DFT results

crystal  symmetry  case  theory  arsenic-75 quadrupolar coupling constant C_Q [MHz]  atomic spin population (Voronoi partitioning) [electrons]
zinc blende GaAs  F-43m  Mn_Ga center, charge -1, spin 5/2, about Td symmetry, nucleus: As with 3 Ga at 2.42 Å and 1 Mn at 2.51 Å, 2.51 Å from the atom with the most spin, mean of 4 alike  DD-PBE0 on HSE06 geometries  -88.1  0.024